CsCl-type CoSi [Pm-3m, #221], gold at the cobalt position (Au(Co)), 12.5% Au | r2SCAN | lattice constant a: 2.819 Å | mean distance from the doped site to its 8 nearest neighbours: 2.555 Å | change in volume per atom: 6.233 %
FeNi4Zn3 [P4/mmm, #123], silver at the nickel position (Ag(Ni)) (next to 4 Fe, 4 Ni and 4 Zn), 6.25% Ag | r2SCAN | lattice constant a: 2.651 Å | lattice constant c: 13.37 Å | mean distance from the doped site to its 12 nearest neighbours: 2.626 Å | change in volume per atom: 1.641 %
TiMo2Al8 [Cm, #8], iron at the molybdenum position (Fe(Mo)) (next to 12 Al), 1 in 10 | r2SCAN | lattice constant a: 9.208 Å | lattice constant b: 3.714 Å | lattice constant c: 9.940 Å | mean distance from the doped site to its 12 nearest neighbours: 2.760 Å | change in volume per atom: -0.286 %
Ba2Cd [I4/mmm, #139], aluminum at the cadmium position (Al(Cd)), 1 in 9 | r2SCAN | lattice constant a: 4.280 Å | lattice constant c: 15.47 Å | mean distance from the doped site to its 8 nearest neighbours: 3.581 Å | change in volume per atom: -0.268 %
LaFeSn3 [I4mm, #107], cobalt at the iron position (Co(Fe)), 1 in 5 | r2SCAN | lattice constant a: 4.689 Å | lattice constant c: 10.87 Å | mean distance from the doped site to its 5 nearest neighbours: 2.486 Å | change in volume per atom: -0.240 %
La6Sn2NO [Fm-3m, #225], phosphorus at the nitrogen position (P(N)), 1 in 4 | r2SCAN | lattice constant a: 10.28 Å | mean distance from the doped site to its 6 nearest neighbours: 2.726 Å | change in volume per atom: 3.414 %
Ti6N [C2/m] | r2SCAN | lattice constant a: 5.114 Å | lattice constant b: 8.861 Å | lattice constant c: 4.752 Å
BaLa2RuO6 [R-3, #148], europium at the lanthanum position (Eu(La)), 1 in 8 | PBEsol | lattice constant a: 6.230 Å | lattice constant c: 13.81 Å | mean distance from the doped site to its 6 nearest neighbours: 2.395 Å | change in volume per atom: -0.490 %
WTiMo2Te8 [P-6m2, #187], antimony at the tellurium position (Sb(Te)) (site 1 of 4), 1 in 24 | r2SCAN+rVV10 | lattice constant a: 3.598 Å | lattice constant c: 27.78 Å | mean distance from the doped site to its 3 nearest neighbours: 2.746 Å | change in volume per atom: -0.995 %
HfZr6C2N5 [Imm2, #44] | r2SCAN | lattice constant a: 3.264 Å | lattice constant b: 4.606 Å | lattice constant c: 22.87 Å
LaScTiIr2 [I-4m2, #119], zirconium at the scandium position (Zr(Sc)), 1 in 5 | r2SCAN | lattice constant a: 4.321 Å | lattice constant c: 11.30 Å | mean distance from the doped site to its 4 nearest neighbours: 2.607 Å | change in volume per atom: 0.537 %
CrCu8 [I4/mmm] | r2SCAN | lattice constant a: 7.660 Å | lattice constant c: 3.648 Å | density: 8.695 g/cm³ | mean distance to the nearest neighbour: 2.518 Å | shortest distance between two atoms: 2.506 Å